Calculated properties

| Crystal | Space group | Theory | Mean atomic volume [Å3/atom] |
|---|---|---|---|
| Ti3Se5Te | P31m, No. 157 | r²SCAN+D3(BJ) | 22.8 |
| Ag2Zn2Sn | P4/mbm, No. 127 | r2SCAN | 18.2 |
| SrZnGa2 | Cmcm, No. 63 | PET-OMAD-S (machine-learned potential) | 20.4 |
| InPd4Bi2Sb | Imm2, No. 44 | r2SCAN | 21.4 |